compound; symmetry; method; result
MgIn2GeN4; I-42m; PBEsol; "elastic constant C13 123.0 GPa; elastic constant C33 175.7 GPa; elastic constant C44 101.3 GPa; Poisson's ratio (Hill average) 0.302; longitudinal speed of sound in a polycrystal 6.285 km/s; transverse speed of sound in a polycrystal 3.346 km/s"
VGe2; I4/mmm; vdW-DF3-opt1; "elastic constant C13 74.18 GPa; elastic constant C33 273.7 GPa; elastic constant C44 143.1 GPa; Poisson's ratio (Hill average) 0.192; longitudinal speed of sound in a polycrystal 6.147 km/s; transverse speed of sound in a polycrystal 3.795 km/s"
WFe2Ni5; I4/mmm; PBEsol; "elastic constant C13 187.8 GPa; elastic constant C33 355.9 GPa; elastic constant C44 154.6 GPa; largest spin moment on one atom 2.161 μB; Poisson's ratio (Hill average) 0.304; longitudinal speed of sound in a polycrystal 5.914 km/s"
MnFe2PdCo2; P4mm; r2SCAN; "elastic constant C13 141.4 GPa; elastic constant C33 233.2 GPa; elastic constant C44 122.7 GPa; largest spin moment on one atom 3.860 μB; Poisson's ratio (Hill average) 0.289; longitudinal speed of sound in a polycrystal 5.745 km/s"